Calculations on ordered InGa0.5Al0.5O3 in R3, rhombohedral with DFT (PBEsol) yield a mean electron mass of 0.23 m_e.

Calculations on ordered PbZr0.5Ti0.5O3 in P4/mmm, tetragonal with LAK (remark: doubtful) yield a mean electron mass of 0.84 m_e.

Calculations on SnCsI3 in P4/mbm, tetragonal with LAK yield a mean electron mass of 0.13 m_e.

Calculations on ordered Sn0.25Ge0.75S0.5Se0.5 in Pm, monoclinic (+1.2% uniaxial strain along [010]) with rev-vdW-DF2 yield a mean electron mass of 0.23 m_e.

With DFT (PBE), we obtain for In2ScAlN4 in R3m a mean electron mass of 0.38 m_e.

Calculations on TaSc3O7 in C2221, orthorhombic (+1% biaxial strain in the (001) plane) with revTPSS yield a mean electron mass of 1.48 m_e.

With DFT-LDA, we obtain for WSeTe in P-6m2, hexagonal (remark: doubtful) a mean electron mass of 0.45 m_e.

Calculations on GeSi5C6 in P3m1, trigonal (+1.5% uniaxial strain along [11-20]) with DFT-LDA yield a mean electron mass of 0.42 m_e.